Simulation summary

tetragonal ordered Al0.8Ga0.2N (I-4m2) by PET-OMAD-S+D3(BJ) (machine-learned potential) → lowest optical phonon at the zone centre (negative if imaginary) 156.2 cm⁻¹